Crystal; System; Theory; Remark; Calculated band gap (counting any defect levels) [eV]
wurtzite GaN co-doped with Zn (16.7% of cation sites) and Zr (16.7% of cation sites); (0001) film at +2% biaxial strain, one quasi-random Ga32Zn8Zr8N48 cell; r2SCAN+rVV10; the same calculation in HSE06 missed its lab check; 1.7
ZrO2 in the polar orthorhombic Pca2_1 structure with La replacing 6.25% and Si replacing 3.12% of the cations, charge-balanced by vacancies on 1.56% of the O sites; stress-free, one quasi-random Zr29La2SiO63 cell; HSE06 on r2SCAN+rVV10 geometries; not checked against measurements; 5.2